Calculated properties

Si2N2O with an amorphous structure, one Kr atom, at one cell's bottleneck, in a ring of 5 Si, 4 N and 1 O atoms, centred 2.04 Å from the nearest atom of the undisturbed glass, closest contact Kr to Si 2.46 Å | rev-vdW-DF2 on r2SCAN+rVV10 geometries (remark: not checked against measurements; a learned potential made the glass) | activation energy of permeability (peak of the lowest-barrier path across the glass, gas-phase reference): 6.30 eV | E_TS − E_min for diffusion (TS: highest point of the easiest path through the glass, min: lowest-energy site): 5.25 eV
iridium silicide Ir3Si5 (P2_1/c) | RPBE//rev-vdW-DF2 (remark: not checked against measurements) | harmonic formation free energy at 200 °C: -0.595 eV atom⁻¹ | harmonic formation free energy at 300 °C: -0.594 eV atom⁻¹ | harmonic formation free energy at 400 °C: -0.592 eV atom⁻¹
pseudomorphic Ag/Ru(0001) | r2SCAN+rVV10 | equibiaxial mismatch strain ε_xx = ε_yy relative to the film's own fcc (111) (tensile > 0): -6.5 %
freestanding (001)-oriented Hf0.5Zr0.5O2 thin film 6 cation layers thick, cut from the ferroelectric orthorhombic Pca2_1 phase, polar axis c, Hf and Zr in alternate planes, 1×2 cell, with 2 × (OH⁻ added on the positive face and H⁺ added on the negative face), doped with 2 Y for Hf and 1 O vacancy per 53 Å² cell, dopants in the outermost cation layer at the polarization's negative face | LDA on r2SCAN+rVV10 geometries (remark: the same calculation in r2SCAN+rVV10 missed its lab check; the doped film is only metastable with the dopants in the middle; includes a lasting rearrangement of the host with the dopants in the middle) | Y seg. energy vs. mid-slab position (favourable when negative): -0.398 eV per Y
wz-GaN with a cation-site La concentration of 25%, stress-free, one quasi-random Ga36La12N48 cell, single domain | r²SCAN (remark: not checked against measurements) | elastic constant C11: 219 GPa | elastic constant C12: 109 GPa | elastic constant C13: 98 GPa | elastic constant C33: 244 GPa | elastic constant C44: 54 GPa
bixbyite In2O3 (Ia-3), pair made of an In vacancy and H at an interstitial site, charge -2, on the In site with 6 O at 2.13 to 2.23 Å | r²SCAN (remark: such values missed their lab check) | initial-state O 1s BE shift vs. pristine bulk (one atom, 1.5 Å from defect center): 0.06 eV | initial-state O 1s BE shift vs. pristine bulk (one atom, 1.9 Å from defect center): -1.30 eV | initial-state O 1s core-level binding-energy shift relative to the perfect crystal (single atom 2.7 Å from the defect center, lower value of the 2 inequivalent sites at that distance): -1.54 eV | initial-state O 1s core-level binding energy shift relative to the pristine crystal for an atom 2.7 Å from the defect center (higher value of 2 inequivalent site types at that distance): -1.42 eV | initial-state O 1s BE shift vs. pristine bulk (one atom, 2.8 Å from defect center): -1.56 eV | initial-state O 1s BE shift vs. pristine bulk (one atom, 3.1 Å from defect center): -1.55 eV
rutile-type TiO2 with 2 substitutional Sc on the Ti sublattice and 1 vacancy on the O sublattice per 8-formula-unit cell, lowest arrangement found, (101) film clamped to the lattice of RuO2, space group P1 | LDA (remark: not checked against measurements) | strain energy with respect to the stress-free structure: 45.9 meV per formula unit | ½(σ_11 + σ_22) in the film plane (positive when tensile): -8.8 GPa | in-plane lattice-mismatch strain via basal parameter a (negative if compressive): -3.60 % | in-plane strain imposed via lattice parameter c (positive = tensile): 1.79 %
a-Si3N4 surface bearing 4.3 NH2 groups and 4.3 NH groups per nm², reaction [C4H7O2]* + HfCl4 → Cl* + [C4H7O2]HfCl3 at a full inhibitor layer of butanoic acid (bound by nPrCOOH + NH2* → C4H7O2* + NH3; 4.3 per nm²), 1.16 nm² cell | r2SCAN+rVV10 (remark: not checked against measurements; a higher saddle may lie on the way; an unconfirmed saddle; its edge-sharing tetrahedra may be unusually reactive; one patch of a glass that a learned potential made; the slab has a lower form) | energy of the transition state with respect to the separated reactants: 1.74 eV | barrier height measured from the adsorbed state: 2.94 eV
H penetration TS at Al3Ta(110) (Al-terminated), 1.4 H atoms/nm², between its most stable site up to 2.15 Å deep and that 2.15 to 4.3 Å deep | rev-vdW-DF2 | wavenumber ν̃ of the lower of two localised H modes across the path in a static lattice: 1304 cm⁻¹ | frequency ν of the stiffer of the two H vibrations perpendicular to the diffusion path, host held fixed: 1483 cm⁻¹
dissociative electron capture by Sb(NH2)2 in the gas phase giving Sb(NH2) + NH2⁻ | CCSD(T)//ωB97X-D3(BJ) (remark: not checked against measurements; a ground state's spin is unsure) | thermodynamic threshold (T = 0 K): 1.86 eV
zinc blende InP (F-43m), H at an interstitial site, charge -1, no free-carrier scattering, 1e20 defects/cm³ | r2SCAN + T-matrix and Boltzmann transport (remark: this method missed its lab check on dopants that give free carriers; the defect's scattering is probably a little low; rough, as an atom is too loosely held to be harmonic) | κ_lat at 300 K with boundary scattering (L = 20 nm): 3.86 W/(m K) | κ_lat at 300 K with boundary scattering (L = 100 nm): 8.29 W/(m K) | κ_lat at 300 K with boundary scattering (L = 1000 nm): 14.1 W/(m K)
atomic Cl on the mono-F Si(100) 2×1 dimer surface, coverage 0.85 per nm² | ωB97M-V//r2SCAN+rVV10 (remark: not checked against measurements; a bond of the surface opens) | binding energy to the surface (negative if bound): -2.37 eV | adsorption energy referenced to half a gas-phase Cl2 molecule: -1.12 eV
RuAl intermetallic (Pm-3m), Al interstitial, having pushed one Ru off its site | PBEsol + defect scattering theory (remark: not checked against measurements; may not be converged with the cell's size; less reliable, as a host atom has left its site; may depend on the cell's size) | residual resistivity increase per at.% of defects, dilute limit: 21.3 μΩ cm per at.%
wz-AlN with a cation-site Ga concentration of 33.3%, stress-free, one quasi-random Al32Ga16N48 cell | r2SCAN+rVV10 | effective CN of Al: 4.0 | average bond length l_av of Al: 1.891 Å | effective CN of Ga: 4.0 | average bond length l_av of Ga: 1.942 Å | effective CN of N: 4.0 | average bond length l_av of N: 1.906 Å
gas-phase pre-insertion complex of WOF4 and SiH2 leading to WO(SiH2F)F3, singlet | ωB97X-D3(BJ) | W–F distance (bond broken in the reaction): 1.84 Å | Mayer bond order of the W–F bond broken in the reaction: 1.04 | W-Si bond distance (bond that forms during the reaction): 3.68 Å | W–Si Mayer BO (bond made in the reaction): 0.12 | Si-F bond distance (bond that forms during the reaction): 4.16 Å | Si–F Mayer BO (bond made in the reaction): 0.00
CCCC(ads) → CCC(ads) + C(ads) on mixed-terminated (Al/Sc) Al3Sc(111) | RPBE//rev-vdW-DF2 (remark: not checked against measurements; an adsorbed atom has sunk below the surface) | reaction energy relative to isolated adsorbed species, without coadsorbate interactions: -0.36 eV
the Σ49 (853)[-111] symmetric tilt grain boundary in fcc Cu | r²SCAN (remark: this method missed its lab check) | E_GB: 0.967 J m⁻² | areal excess volume: 0.26 Å
glassy InGaZnO4, H atom (neighbours Ga at 1.61 Å (which has 4 O), In at 1.98 Å (5 O); nearest O at 2.45 and 2.50 Å) at an O vacancy holding one H (charge -1; as H on metal; the missing O was bonded to 2 In, 1 Ga and 1 Zn; nearest metals In at 2.1 Å, Ga at 2.1 Å, Zn at 2.2 Å, In at 2.3 Å and Zn at 3.3 Å) | HSE06 on r2SCAN geometries (remark: such values missed their lab check, which had only other elements; a learned potential made the glass; it may ionize in a larger cell; metals trap two of the electrons, and in HSE06 such forms are almost never as stable as charge +1) | electric quadrupole coupling constant C_Q of the ²H nucleus: 0.063 MHz | quadrupolar asymmetry: 0.52
the aqueous cleavage of the Ge-Sn bond of GeH3-SnH3 (a cluster model of GeSn) by water, 3 further explicit waters, in pure water, direct path with no adduct | r2SCAN-D4/SMD//B3LYP-D4 (remark: this method missed its lab check; no saddle was found, so a constrained structure stands in for it; a structure keeps a stray imaginary mode) | free energy ΔG at 25 °C of the first activated complex, in which Ge-O forms as Ge-Sn breaks, taking the separated reactants as zero: 129.4 kJ mol⁻¹
gas-phase reaction e + HfI → Hf⁺ + I + 2e | B2GP-PLYP-D3(BJ)//ωB97X-D3(BJ) (remark: not checked against measurements; includes a large, rough spin-orbit shift; spin-contaminated; an atom's spin-orbit lowering may be too small) | thermodynamic threshold (T = 0 K): 10.06 eV
splitting of chemisorbed SiH2Br2 into adsorbed SiHBr2 and a hydrogen adatom on Si-terminated MoSi2(112) with the tetragonal structure | harmonic transition-state theory on optB88-vdW//rev-vdW-DF2 (remark: the same calculation in rev-vdW-DF2 missed its lab check on barriers) | base-10 logarithm of the forward reaction rate constant in s⁻¹ at 200 °C: 7.9 | base-10 logarithm of the forward reaction rate constant in s⁻¹ at 300 °C: 8.7 | base-10 logarithm of the forward reaction rate constant in s⁻¹ at 400 °C: 9.2 | log10 of the reverse rate coefficient in s⁻¹ per surface site at 300 °C, for unit coverages of the reacting species: -1.5 | log₁₀ of the surface reaction probability per collision from the gas phase at 300 °C: -3.3
reaction Co(CO)(g) + e⁻ → Co⁺(g) + CO(g) + 2e⁻ | B2GP-PLYP-D3(BJ)//ωB97X-D3(BJ) (remark: not checked against measurements) | thermodynamic threshold (T = 0 K): 8.42 eV
non-crystalline In–Ga–Zn oxide with [In]:[Ga]:[Zn] = 5:1:3, In atom (bonded to 5 O; 3.98 Å from the defect) at interstitial H (charge +1; as a hydroxyl; nearest metals Zn at 2.4 Å, In at 2.7 Å, Ga at 2.8 Å, In at 2.8 Å and Zn at 3.0 Å) | LAK on r2SCAN geometries (remark: such values missed their lab check, which had only other elements; a learned potential made the glass) | ¹¹⁵In nuclear quadrupole coupling constant (C_Q): 271 MHz
third transition state in the aqueous cleavage of the Si-F bond of SiF3-F by H3PO4, 3 further explicit waters, etchant at 1 mol/L, associative path; at this point: Si-F breaks and H transfer | ωB97M-V/SMD//B3LYP-D4 | WBI of the Si–F bond to the leaving group: 0.13 | IAO atomic charge at the Si centre: 2.02 e | IAO atomic charge on the departing F atom: -0.53 e
Sc2Pt (Pnma), r2SCAN structure, axes b < a < c | HSE06 | ballistic conductance per unit area across the (111) plane: 0.333 ×10¹⁵ S/m²
romarchite (SnO), Nb dopant on a Sn site, with the pure elements as reservoirs | HSE06 (remark: an unsure finite-size correction; a hybrid suits this metal reservoir poorly; not checked against measurements) | defect formation energy at mid-gap: -0.20 eV | equilibrium charge state for a mid-gap Fermi level: 2 e | formation energy at the VBM for charge state +2: -0.55 eV | formation energy at the VBM for charge state +1: -0.35 eV
OH-terminated α-cristobalite SiO2(101), 4.9 single SiOH/nm², reaction O-GaEt2* → O-GaHEt* + CH2=CH2 (β-hydride elimination; following O-H* + GaEt3 → O-GaEt2* + C2H6; the grafted Ga is bonded to one O and one OH of the surface), 1.63 nm² cell | ωB97M-V//r2SCAN+rVV10 with a CCSD(T) cluster correction (remark: not checked against measurements) | forward reaction barrier, E_a,fwd: 2.21 eV | reverse activation energy from the adsorbed products: 0.87 eV
polar orthorhombic HfO2 (Pca2_1), Ir dopant on a Hf site | DD-RSH-CAM (remark: spin-orbit coupling matters here, and is left out; less sure for a partly filled d or f shell) | ε(3-/1-) − E_v: 4.86 eV | E_c − ε(3-/1-): 2.24 eV
BaPd5 intermetallic (P6/mmm), r2SCAN structure | r²SCAN | ballistic conductance per unit area across the (0001) plane: 0.765 ×10¹⁵ S/m² | ballistic conductance per unit area across the (10-10) plane: 0.533 ×10¹⁵ S/m² | ballistic conductance per unit area across the (11-20) plane: 0.536 ×10¹⁵ S/m² | ballistic conductance per unit area across the (10-11) plane: 0.736 ×10¹⁵ S/m²
the aqueous reaction H2O2 + SiH3(GeH3) → H2O + SiH2(OH)(GeH3), undissociated molecules at 1 mol/L in pure water, no explicit solvent | r2SCAN-D4/SMD//B3LYP-D4 (remark: checked against only a few measurements) | change in Gibbs energy on reaction at 25 °C: -403.2 kJ mol⁻¹
gaseous InCl3(OH2)⁺, doublet, cation of: aquatrichloroindium | ωB97X-D3(BJ) | maximum Cl-In-O angle: 102 deg
uncoated TiN(100) substrate, ordered monolayer of the alkyne C10H18 (R-C≡CH → RCC* + ½ H2, R = octyl) | r2SCAN+rVV10 on rev-vdW-DF2 geometries (remark: not checked against measurements; a small difference, which magnifies errors) | reaction energy per additional molecule as coverage goes from 3.20 to 3.74 nm⁻² (negative if favourable): -1.2 eV | reaction energy per additional molecule as coverage goes from 3.74 to 4.48 nm⁻² (negative if favourable): -1.1 eV